Calculated properties

Task: estimate the r²SCAN result for Ti8PtAu3 (P4/mmm).
Answer: occupation n_3d per Ti atom 2.9, centroid of the occupied Ti 3d PDOS (E<sub>F</sub> = 0) -1.55 eV, occupation n_5d per Pt atom 8.9, centroid of the occupied Pt 5d PDOS (E<sub>F</sub> = 0) -4.42 eV, occupation n_5d per Au atom 9.6 and centroid of the occupied Au 5d PDOS (E<sub>F</sub> = 0) -5.36 eV